Q: What does Tersoff (force field) give for GeSi7 (P-4m2) (-4.5% [001] uniaxial strain)?
A: The volume is 20.0 Å³/atom.